Zn3Sr2 [Cmcm] by DFT (PBEsol) -> atomic volume 26.6 A^3/atom